{"compound": "K₅PtAgO₂", "space_group": "P4/mmm, no. 123", "method": "PBEsol", "density of states within about 0.2 eV of the Fermi level [states/eV per atom]": 1.014, "shear modulus (Hill average) [GPa]": 12.30, "Young's modulus (Hill average) [GPa]": 31.23, "elastic constant C11 [GPa]": 46.46, "elastic constant C12 [GPa]": 5.72, "elastic constant C13 [GPa]": 8.60}
{"compound": "MgCu₂Zn₃Si₂", "space_group": "P3m1, no. 156", "method": "PET-OMat-S (machine-learned potential)", "formation energy [eV per atom]": 0.1}
{"compound": "Pt₄CoNi", "space_group": "P4/nmm, no. 129", "system": "applied [110]–[001] shear of +3%", "method": "HSE06", "net magnetic moment [μB per atom]": 0.7}
{"compound": "BaPbScTiO₆", "space_group": "F4̄3m, no. 216", "method": "PBEsol+U", "net magnetic moment [μB per atom]": 0.0}
{"compound": "barium magnesium tungstate (Ba₂MgWO₆)", "space_group": "P4/mmm, no. 123", "system": "P4/mmm-ordered, unlike-pair fraction 33%", "method": "PET-OMAD-S (machine-learned potential)", "energy relative to the Fm-3m order [meV/atom]": 188.7}
{"compound": "LiAgC₂", "space_group": "P6̄m2, no. 187", "system": "+3% isotropic strain within the (0001) plane", "method": "HSE12", "calculated band gap [eV]": 3.0}
{"compound": "FePtSi", "space_group": "P6₃/mmc, no. 194", "method": "r2SCAN", "calculated band gap [eV]": 0.0}
{"compound": "Co₃Ga", "space_group": "Cmcm, no. 63", "system": "lattice parameters set to Co₃Si values", "method": "PBEsol", "bulk modulus [GPa]": 279}